## GaEt3 adsorbed on bare α-quartz SiO2(0001), closed by siloxane bridges, intact molecule, surface coverage 0.70 nm^-2
ωB97M-V//r2SCAN+rVV10 results
remark: not checked against measurements
ΔE_ads (negative means binding): -0.72 eV